Calculated properties

Formula & Symmetry & Functional & HSE06 Young's modulus [GPa] & G-modulus [GPa] & HSE06 bulk modulus [GPa] \\
\hline
rhombohedral FeMg$_{2}$O$_{6}$Pt & R3 & HSE06 & 201 & 77 & 170 \\